First-principles data

[r²SCAN+rVV10//rev-vdW-DF2] Rh(CH3NC(CH3)NCH2)(CO)2 adsorbed on Rh(111) precovered with 23.5 B per nm², 1.57 nm² cell (remark: the same calculation in rev-vdW-DF2 missed its lab check on clean surfaces; the surface itself rearranges; the layer rearranges into a lower form than its reference; an adsorbed state may be short-lived; a bond is so stretched that an adsorbate may be little more than its pieces; a ligand is bound by another atom than usual; the search may have missed a lower arrangement of the layer; the slab's lower magnetic state isn't used; it binds differently on the clean surface): adsorption energy difference from the bare surface (positive if weaker) = 0.36 eV
[RPBE ΔSCF on r²SCAN+rVV10 geometries] clean TiN(100), Cl atom (in Cl3Hf; bonded to Hf, and to Ti of the surface; one of 3 alike) of the adsorbed product of the step HfCl4 → HfCl3* + Cl*, coverage 0.86 per nm² (remark: not checked against measurements; the program warned about the relaxation's electronic state; the product may have lower forms): Cl 2p3/2 CLS vs. Hf-bonded Cl in gas-phase HfCl4 (WF of the adsorbate-free surface added) = -3.56 eV